Calculated properties

## tetragonal LiHg$_2$AlSe$_4$ (I$\bar{4}$, No. 82), +3% biaxial strain in the (110) plane
r2SCAN results
remark: without LO-TO splitting
top zone-centre optical mode: 350 cm-1

## trigonal ordered Cd$_{0.5}$Mg$_{0.5}$S$_{0.25}$Te$_{0.75}$ (P3m1, No. 156)
HSE06 results
calculated E$_{gap}$: 1.93 eV